crystal & symmetry & system & method & remark & E$_{surf}$ [J/m²] \\
\hline
SrSO$_{4}$ & #88 & (123)-oriented surface & r2SCAN meta-GGA & perhaps lowered by a distortion & 0.6 \\
Hf$_{3}$Sn$_{2}$O$_{8}$ & #7 & (010)-oriented surface & r2SCAN meta-GGA & - & 1.3 \\
MgCdSiS$_{4}$ & #82 & (110)-oriented surface, another cut & r²SCAN+rVV10 & may be polar & 1.1 \\
CuSiP$_{2}$ & #122 & (211)-oriented surface & r2SCAN meta-GGA & - & 0.9 \\
BeAl$_{2}$O$_{4}$ & #227 & (311)-oriented surface & r2SCAN meta-GGA & may be polar & 2.0 \\
CuMg2InSe4 & Cm & (201) surface & r²SCAN+rVV10 & - & 0.6 \\
GaAl$_{4}$Cr$_{2}$V$_{5}$O$_{18}$ & #2 & (001)-oriented surface & r2SCAN meta-GGA & - & 1.4 \\
TaNb$_{29}$O$_{31}$ & #75 & (120)-oriented surface & r2SCAN meta-GGA & - & 1.7 \\
Heusler Co2FeGe & Fm-3m & (111) surface & r2SCAN meta-GGA & - & 2.4 \\
Ba$_{4}$Ce$_{2}$BiNbO$_{12}$ & #148 & (0001)-oriented surface & r2SCAN meta-GGA & may be polar & 1.5 \\
Pt$_{3}$AgSn$_{4}$ & #164 & (01$\bar{1}$2)-oriented surface & r2SCAN meta-GGA & - & 0.9 \\
NbMnCo$_{2}$ & #225 & (111)-oriented surface & r2SCAN meta-GGA & - & 2.8 \\
Zr$_{3}$WOs$_{3}$ & #148 & (14$\bar{5}$0)-oriented surface & r2SCAN meta-GGA & - & 2.5 \\
LaRu$_{2}$Ge$_{2}$ & #139 & (105)-oriented surface & GGA-PBEsol & - & 1.5 \\
La$_{3}$AgSb$_{2}$Te$_{2}$ & #9 & (130)-oriented surface & r²SCAN+rVV10 & - & 0.9 \\
BaCuGe & P63/mmc & (10-11) surface & GGA-PBEsol & - & 0.8 \\
MoC & P42mc & (103) surface & r2SCAN meta-GGA & - & 3.5 \\
Rb$_{6}$Cu$_{3}$MnTa$_{2}$Se$_{4}$S$_{8}$ & #70 & (013)-oriented surface & r2SCAN meta-GGA & - & 0.2 \\
ScTi$_{2}$VO$_{6}$ & #146 & (0001)-oriented surface & r2SCAN meta-GGA & may be polar & 1.5 \\
Li4CuGaSe4 & P21/m & (201) surface & r2SCAN meta-GGA & - & 0.3 \\
K$_{8}$Hg$_{3}$CdTe$_{4}$ & #221 & (310)-oriented surface & r²SCAN+rVV10 & - & 0.4 \\
tetragonal MgNa$_2$SiTe$_4$(100) surface & I$\bar{4}$, #82 & - & r²SCAN+rVV10 & - & 0.4 \\
IrTa7Nb7ReO40 & P1 & (100) surface & r2SCAN meta-GGA & may be polar & 0.8 \\
Ba$_{2}$YCu$_{4}$O$_{8}$ (Y124) & - & (061)-oriented surface & r2SCAN meta-GGA & - & 0.9 \\
Cs$_{2}$SnGeBr$_{6}$ & #146 & (11$\bar{2}$3)-oriented surface & r²SCAN+rVV10 & - & 0.2 \\
LiAlMo$_{2}$N$_{4}$ & #58 & (100)-oriented surface & r2SCAN meta-GGA & - & 2.7 \\
ZnBeSi$_{2}$N$_{4}$ & #7 & (100)-oriented surface, another cut & r2SCAN meta-GGA & - & 2.3 \\
LiFe$_{2}$Ir$_{4}$Ga & #141 & (101)-oriented surface & r2SCAN meta-GGA & - & 2.6 \\
Be$_{13}$Al$_{2}$Si$_{13}$P$_{28}$ & #1 & (015)-oriented surface & r2SCAN meta-GGA & may be polar & 1.2 \\
stillwellite-type BaBAsO$_{5}$ & - & (11$\bar{2}$0)-oriented surface & r2SCAN meta-GGA & - & 0.6 \\
double perovskite La$_{2}$NiPtO$_{6}$ & - & (11$\bar{3}$)-oriented surface & r2SCAN meta-GGA & - & 1.5 \\
Hf$_{6}$N & #51 & (111)-oriented surface & r2SCAN meta-GGA & - & 2.2 \\